DFT results

[r²SCAN with spin–orbit coupling] Ba2HfO4 (Pbam), holes: S at carrier concentration 1e+18 cm⁻³ and T = 600 K = 789 uV/K, S at carrier concentration 1e+19 cm⁻³ and T = 600 K = 591 uV/K, S at carrier concentration 1e+20 cm⁻³ and T = 600 K = 393 uV/K, S at carrier concentration 1e+21 cm⁻³ and T = 600 K = 201 uV/K
[r2SCAN meta-GGA] Au2SrF8 (I422, tetragonal), evaluated at temperature T = 300 K: intragrain lattice thermal conductivity along a for a grain size of 100 nm = 0.98 W/mK, b-axis lattice thermal conductivity of a single 100 nm grain = 0.98 W/mK, κ_L along c in a single 100 nm grain = 1.4 W/mK